First-principles data

* HfTe₃ (P2₁/m), zirconium on the hafnium site (Zr_Hf), 1 in 8: HSE06+D3(BJ) substitutional energy -0.4 eV
* Ag₂Cu₂In(101̄1) slab (R3̄m), 5.0 Å film: r²SCAN D(E) averaged from about 0.2 eV below to about 0.2 eV above E_F 0.345 states/eV per atom
* Pt4Cu3Al3 (P3m1), (11-20) surface, 6.2 Å film: r2SCAN+SOC (remark: doubtful: it includes the strain energy of another functional's geometry) specific surface energy 1.5 J m⁻²
* Sn2Pt3S2Se8 (P3m1), P substituting for S (next to 3 Pt), 1 in 6: r2SCAN+D3(BJ) lattice parameter a 3.736 Å, lattice parameter c 27.64 Å, mean distance between the dopant and its 3 nearest neighbours 2.406 Å, change in average atomic volume -0.655 %
* Hf₂CuGe(010) slab (P2₁/m), 3.7 Å film: r2SCAN+D3(BJ)-ATM work function 3.6 eV
* Sr₄Zn₃Ge (Pmm2), neutral zinc interstitial (Znᵢ), 32-atom cell: PBEsol D(E) averaged from about 0.4 eV below to about 0.4 eV above E_F 0.728 states/eV per atom
* Ba₃O₂(110) slab (I4₁md), 8.2 Å film: MACE-MPA-0 (machine-learned potential) specific surface energy 0.0 J m⁻²
* LN-type ZnTiO₃: PBE0 computed largest gap near E_F 5.427 eV, computed gap between the highest occupied and lowest unoccupied levels 5.427 eV; vs experimental value: ZnTiO3 (R-3): band gap = 3.06 eV
* GaAl₃BAs₅(010) slab (Imm2), 7.7 Å film: LDA computed E_g^dir 0.881 eV
* SiAsS, neutral As vacancy in a sheet, 36-atom cell: PBEsol (remark: doubtful: the moment doesn't fit the electron count, so bands are partly filled on this k-mesh) net spin magnetization integrated over the cell 0.500 μ_B, largest atomic spin magnetic moment 0.036 μ_B
* CdI₂ (P3̄m1), freestanding sheet, 3 layers: PBEsol+D3(BJ) IP 6.3 eV
* ordered NiGa₀.₈Al₀.₂ (P4/mmm): MACE-MPA-0 (machine-learned potential) elastic stiffness c44 82.06 GPa, Poisson's ratio (Hill) 0.378
* TaTi₂Si₃(100) slab (P2/m), 8.4 Å film: PET-OMAD-S (machine-learned potential) specific surface energy 1.9 J m⁻²
* NaBaBO₃ (C2/m), neutral barium vacancy (V_Ba), 48-atom cell: DSH net spin magnetization integrated over the cell 2 μ_B, largest atomic spin magnetic moment 0.376 μ_B
* Na2NbF6 (P42/mnm), Sn substituting for Nb, 1 in 4: HSE06 D(E) averaged from about 0.4 eV below to about 0.4 eV above E_F 0.237 states/eV per atom
* monoclinic Gd₂SiO₅, gallium on the silicon site (Ga_Si), 1 in 4: PBEsol net spin magnetization integrated over the cell 55 μ_B, largest atomic spin magnetic moment 6.871 μ_B
* NbIrCo₄ (F4̄3m): r²SCAN D(E) averaged from about 0.4 eV below to about 0.4 eV above E_F 0.961 states/eV per atom, spin polarization around the Fermi energy -59.77 %, largest atomic spin magnetic moment 1.946 μ_B
* ilmenite-type NiTiO₃, copper on the nickel site (Cu_Ni), 25% Cu: r²SCAN (remark: not the ground state) computed largest gap near E_F 1.496 eV, computed gap between the highest occupied and lowest unoccupied levels 0.000 eV
* B₅P₂As₂Sb (Imm2), carbon on the boron site (C_B) (next to 2 As and 2 Sb), 1 in 25: PBEsol (remark: doubtful) substitutional energy 2.2 eV
* Mo3VS4Se4 (Imm2), Fe substituting for Mo (next to 4 S and 2 Se), 1 in 6: HSE06 D(E) averaged from about 0.4 eV below to about 0.4 eV above E_F 0.029 states/eV per atom
* RuPt (P4/nmm): r²SCAN D(E) averaged from about 0.4 eV below to about 0.4 eV above E_F 0.919 states/eV per atom
* ordered W₀.₇₅Mo₀.₂₅C (Imm2): MVS computed E_g 0.0 eV
* Ti3Ni3PtBi4 (Cm): HSE06 mean atomic volume 20 Å3/atom
* PtSbSe (P3m1), (11-20) surface, 11.7 Å film: r²SCAN specific surface energy 0.8 J m⁻²
* HfNbSn(100) slab (I4/mmm), 8.0 Å film: PBEsol work function 4.4 eV
* Fe₃Co₃Pt₂Ni₂ (Pm), iridium on the platinum site (Ir_Pt) (14-fold site), 1 in 6: r²SCAN D(E) averaged from about 0.4 eV below to about 0.4 eV above E_F 0.653 states/eV per atom, spin polarization around the Fermi energy -58.41 %, net spin magnetization integrated over the cell 50.17 μ_B, largest atomic spin magnetic moment 3.020 μ_B
* Sc₂IrCu (P4/mmm), neutral antisite scandium on the iridium sublattice (Sc_Ir), 32-atom cell, from the pure elements: optB88-vdW (remark: doubtful: it includes the strain energy of another functional's geometry) formation energy E_f 3.2 eV
* HfO2 (Pmn21), (100) surface, 5.1 Å film: HSE06 specific surface energy 2.0 J m⁻²
* Pt₃Pd₂Zn₄(101̄0) slab (P3̄m1), 11.1 Å film: PBEsol D(E) averaged from about 0.2 eV below to about 0.2 eV above E_F 0.388 states/eV per atom
* Al₄CN₂O (I4̄2m), phosphorus on the carbon site (P_C), 1 in 5: PBEsol (remark: doubtful) net spin magnetization integrated over the cell 0.098 μ_B, largest atomic spin magnetic moment 0.001 μ_B
* Ca₂Ir₄ZnGe₃ (P4̄m2), neutral iridium vacancy (V_Ir) (site 3 of 3), 30-atom cell: LDA D(E) averaged from about 0.4 eV below to about 0.4 eV above E_F 0.389 states/eV per atom
* Sr2MgCu3As4 (C222), Au substituting for Cu (5-fold site), 1 in 9: HSE06 D(E) averaged from about 0.4 eV below to about 0.4 eV above E_F 0.101 states/eV per atom